First-principles data

crystal; space group; system; theory; remark; result
ScGaO3; R3c, rhombohedral; -; DFT (LDA); -; formation enthalpy -2.99 eV/atom
Na2Te; -; (110) film, about 8 Å thick; HSE06@PBE; -; valence band maximum below the vacuum level 5.09 eV
HfZrO4; Pc, monoclinic; (010)-oriented surface, film 15.1 angstroms in thickness; SevenNet-l3i5 (machine-learned potential); -; surface energy per unit area 1.62 J m⁻²
Zn3CdS4; P-43m, cubic; -; DFT (PBEsol); -; average volume per atom 20.5 Å³ per atom
beta-Li2SO4; P2_1/c, monoclinic; (001)-oriented surface, film 7.9 angstroms in thickness; DFT (LDA); -; electron affinity 1.43 eV
Ga2AlInO6; R3; -; DFT (r2SCAN); doubtful: it includes the strain energy of another functional's geometry; formation enthalpy -2.31 eV/atom
MoReS4; Cm, monoclinic; -; PBE+D3(BJ); -; "lattice parameter along the a axis 12.15 Å; lattice constant b 3.119 Å; c 5.461 Å; mass per unit volume 6.661 g cm⁻³; average nearest-neighbor distance 2.386 Å; angle between the a and c axes of the conventional cell 98.71 degrees"
TaMoN2; P-3m1, trigonal; (10-10)-oriented surface, film 9.9 angstroms in thickness; DFT (PBE); -; computed energy band gap 0.00 eV
Ta2NbC3; P-3m1, trigonal; (10-10)-oriented surface, film 13.7 angstroms in thickness; DFT (PBE); -; E_vac − E_F 4.19 eV
Ge5Sn; I-4m2, tetragonal; -; MACE-MPA-0 (machine-learned potential); -; formation enthalpy 0.03 eV/atom
CuO; P42/mmc; (101) surface, 7.7 Å film; WC; -; surface energy per unit area 0.96 J m⁻²
tetragonal SrHfO3; -; (100)-oriented surface, film 5.7 angstroms in thickness; DFT (PBEsol); -; valence band maximum below the vacuum level 5.32 eV
Mn2CoNiP2; P2_1/m, monoclinic; -; PET-OMat-S (machine-learned potential); -; softest optical mode frequency at q = 0 (negative if unstable) 139.0 cm-1
HfNb3C2N2; P-6m2, hexagonal; -; DFT (r2SCAN); -; average DOS within approximately ±0.4 eV of the Fermi level 0.340 states/eV per atom
Al3InGaAs5; Pm, monoclinic; -; SCAN; doubtful: it includes the strain energy of another functional's geometry; formation enthalpy -0.49 eV/atom
MnZn4Se5; R3m, rhombohedral; (11-20)-oriented surface, film 8.2 angstroms in thickness; DFT (PBE); -; computed energy band gap 0.78 eV
TeI; -; Se on the I site (2-fold site) in a sheet, substituted fraction x = 1/16; PBE+D3; doubtful: the moment doesn't fit the electron count, so bands are partly filled on this k-mesh; "computed largest E_g near the Fermi energy 0.513 eV; computed E_LUMO − E_HOMO 0.000 eV"
Cd3SeTe2; P3m1, trigonal; neutral Se vacancy defect, 24-atom supercell; HSE06@PBE; -; "computed largest E_g near the Fermi energy 1.377 eV; computed E_LUMO − E_HOMO 1.377 eV"
WMo3S8; Pmm2, orthorhombic; neutral Mo vacancy defect (site 3 of 3), 24-atom supercell; vdW-DF; doubtful: the moment doesn't fit the electron count, so bands are partly filled on this k-mesh; "total spin moment per cell 1.843 μB; largest local magnetic moment (spin contribution) 0.269 μB"
TiS2; P6_3/mmc, hexagonal; -; DFT (r2SCAN); doubtful; average DOS within approximately ±0.2 eV of the Fermi level 0.195 states/eV per atom
CoRhAl6; P-6m2, hexagonal; Sn on the Al site (next to 3 Rh), substituted fraction x = 1/24; DFT (PBE); -; "lattice parameter along the a axis 4.262 Å; c 7.683 Å; ⟨d_NN⟩ (dopant site, 3-fold coordination) 2.568 Å; lattice volume change on a per-atom basis 1.934 %"
NiIn2; I4/mcm, tetragonal; (101)-oriented surface, film 4.2 angstroms in thickness; DFT (r2SCAN); doubtful; average DOS within approximately ±0.2 eV of the Fermi level 0.784 states/eV per atom
GeSi15; Cm, monoclinic; neutral Si vacancy defect (site 3 of 15), 48-atom supercell; DFT (r2SCAN); -; computed E_LUMO − E_HOMO 0.000 eV
Hf3TiO8; Immm, orthorhombic; -; DFT (PBE); -; direction-averaged hole mass m_h (harmonic mean) 2.049 mₑ